CdNbCl4 (space group C2/m) by HSE06+D3(BJ) → mean atomic volume 25.1 A^3/atom
silica (SiO2) (space group Cc), +1.6% biaxial strain in the (010) plane, other dimensions held by DFT-PBEsol → softest optical mode frequency at q = 0 (negative if unstable) 17.99 1/cm, relative permittivity εr (electronic contribution, averaged over directions) 2.188, polarization-averaged long-wavelength refractive index 1.479 [lab value: unstrained SiO2 (amorphous): electronic permittivity = 2.13 (293 K, square of refractive index); unstrained SiO2 (tridymite, Cc): refractive index = 1.47 (at 589 nm, average over directions)]